Task: estimate the PBEsol result for HfTaNi4Si4 (space group Cmmm, orthorhombic) (at 5 GPa).
Answer: N(E) within ~0.2 eV of EF 0.547 states/eV per atom

Task: estimate the HSE06 result for MgPtCuGa (space group F-43m, cubic).
Answer: N(E) within ~0.2 eV of EF 0.247 states/eV per atom and mean Fermi velocity ⟨vF⟩ 12.85 10⁵ m/s

Q: What does LDA give for HfWVN3 (space group Imm2, orthorhombic)?
A: The N(E) within ~0.2 eV of EF is 0.465 states/eV per atom.

Task: estimate the SOGGA result for TiW3 (space group P4/mmm, tetragonal).
Answer: N(E) within ~0.2 eV of EF 0.693 states/eV per atom and mean Fermi velocity ⟨vF⟩ 6.011 10⁵ m/s

Task: estimate the mBEEF result for Mg2ZrPt3 (space group P4/mmm, tetragonal) (on the lattice of Mg2TaPt3).
Answer: N(E) within ~0.2 eV of EF 0.367 states/eV per atom

Q: What does PBEsol give for Pt5InGa (space group P4/mmm, tetragonal)?
A: The N(E) within ~0.2 eV of EF is 0.709 states/eV per atom, the modulus of rigidity (Hill average) is 64.08 GPa, the E_Hill is 174.3 GPa, the elastic stiffness coefficient c11 is 274.4 GPa, the elastic stiffness coefficient c12 is 189.5 GPa and the elastic stiffness coefficient c13 is 175.7 GPa.

Task: estimate the PBEsol result for YAuP2 (space group I-4m2, tetragonal) (on the lattice of YNiP2).
Answer: N(E) within ~0.2 eV of EF 0.202 states/eV per atom, mean Fermi velocity ⟨vF⟩ 6.286 10⁵ m/s, direction-averaged Drude plasma frequency 4.059 eV, intraband plasma energy for polarisation parallel to the basal plane 4.300 eV, free-carrier plasma energy in the c direction 3.530 eV and ρ0λ averaged over transport directions 22.93 10⁻¹⁶ Ω m²

Q: What does r²SCAN+rVV10 give for ordered PbGe0.25Sn0.75 (space group Amm2, orthorhombic)?
A: The N(E) within ~0.2 eV of EF is 0.161 states/eV per atom.

Task: estimate the SOGGA result for TiV (space group Imma).
Answer: N(E) within ~0.2 eV of EF 1.548 states/eV per atom and mean Fermi velocity ⟨vF⟩ 2.354 10⁵ m/s

Q: What does r2SCAN give for ordered Si0.5Ge0.25Sn0.25 (space group P3m1, trigonal) (-1% biaxial strain in the (10-10) plane)?
A: The N(E) within ~0.2 eV of EF is 0.080 states/eV per atom, the energy relative to the unstrained structure is 2.686 meV/atom and the average in-plane normal stress (+ tensile, − compressive) is -1.694 GPa.

Q: What does LDA give for B2 RuAl (space group Pm-3m)?
A: The N(E) within ~0.2 eV of EF is 0.757 states/eV per atom and the mean Fermi velocity ⟨vF⟩ is 5.806 10⁵ m/s.

Task: estimate the LDA result for CuAu (space group Pmma, orthorhombic).
Answer: N(E) within ~0.2 eV of EF 0.269 states/eV per atom and mean Fermi velocity ⟨vF⟩ 10.69 10⁵ m/s

Task: estimate the LDA result for SrPdSb (space group P-6m2) (+3% uniaxial strain along [1-100], other dimensions held).
Answer: N(E) within ~0.2 eV of EF 0.514 states/eV per atom, mean Fermi velocity ⟨vF⟩ 5.708 10⁵ m/s and uniaxial stress σ (positive in tension) 4.019 GPa

Q: What does HSE12 give for MgYAu2Cd2 (space group P-3m1) (+1.5% biaxial strain in the (0001) plane, other dimensions held)?
A: The N(E) within ~0.2 eV of EF is 0.375 states/eV per atom, the energy relative to the unstrained structure is 6.472 meV/atom and the average in-plane normal stress (+ tensile, − compressive) is 3.148 GPa.

Q: What does PBEsol give for VMoAs2 (space group P-3m1, trigonal) (on the lattice of VMoP2)?
A: The N(E) within ~0.2 eV of EF is 0.490 states/eV per atom, the mean Fermi velocity ⟨vF⟩ is 3.838 10⁵ m/s, the direction-averaged Drude plasma frequency is 4.079 eV, the intraband plasma energy for polarisation parallel to the basal plane is 3.949 eV, the free-carrier plasma energy in the c direction is 4.326 eV and the ρ0λ averaged over transport directions is 13.22 10⁻¹⁶ Ω m².

Q: What does r2SCAN give for Rh3CoGa2 (space group P-3m1, trigonal)?
A: The N(E) within ~0.2 eV of EF is 0.352 states/eV per atom, the near-EF spin polarization is -20.29 % and the highest spin moment of any atom is 2.099 μB.